DFT results

gaseous TiHF3⁻, doublet, anion of: trifluorohydridotitanium
functional: ωB97X-D3(BJ)
r(Ti-H): 1.781 Å
smallest titanium–fluorine internuclear separation (central atom to ligand): 1.853 Å
maximum Ti–F distance (central atom to ligand): 1.879 Å
smallest fluorine–titanium–fluorine angle: 106 degrees
largest F–Ti–F bond angle: 125 degrees
minimum F-Ti-H angle: 103 degrees

metathesis reaction TiF₄ + AlH₃ → TiHF₃ + AlH₂F in the gas phase
functional: ωB97X-D3(BJ)
new Ti–H bond length in the first product: 1.67 Å
MBO(Ti–H) for the new bond in the first product: 0.97
Hirshfeld charge q(Ti) in the first product: 0.75 e
Al–F internuclear separation for the new bond in the second-listed product: 1.66 Å
Mayer bond order (MBO) of the newly formed Al–F bond in the second product: 1.08
Hirshfeld charge of the aluminum atom in the second product: 0.61 e

gaseous TiH(OEt)3
functional: PBE0-D3(BJ)
d(Ti-H), centre to ligand: 1.703 Å
d(Ti-O), centre to ligand: 1.773 Å
intrinsic atomic orbital (IAO) charge of the central Ti atom: 1.33 e
Q_Bader of the central Ti: 2.19 e

gaseous TiH2Cl, name: chlorodihydridotitanium
functional: ωB97X-D3(BJ)
Ti–H distance (center to ligand): 1.724 Å
r(Ti-Cl): 2.205 Å
Cl-Ti-H bond angle: 120 degrees
θ(H–Ti–H): 119 degrees